Calculated properties

r²SCAN+rVV10 run on monoclinic BrClGe in C2/m, at 1 GPa finished: calculated VBM–CBM gap = 2.6 eV
HSE06 hybrid DFT run on rhombohedral Ba₄BrHN₂ in R-3m, -0.75% biaxial strain in the (0001) plane finished: calculated VBM–CBM gap = 2.0 eV
vdW-DF3-opt2 run on rhombohedral ordered In₀.₆Ga₀.₂Al₀.₂N in R3m, +3% biaxial strain in the (10-10) plane finished: calculated VBM–CBM gap = 0.0 eV
r2SCAN meta-GGA run on cubic Al₂F₆Pd in Fm-3m finished: calculated VBM–CBM gap = 0.5 eV